First-principles data

| compound | theory | volume [Å³/atom] |
|---|---|---|
| elpasolite VNaK2F6 | r2SCAN+U | 14.3 |